Calculated properties

Crystal & Symmetry & Functional & Remark & Mixing energy relative to SrTiO$_{3}$ and SrSnO$_{3}$ in the I4/mcm structure [meV per atom] \\
\hline
Sr$_{2}$TiSnO$_{6}$ & #87 & RPA@r2SCAN & doubtful: the cell and its end members may not have kept one structure & 6.738 \\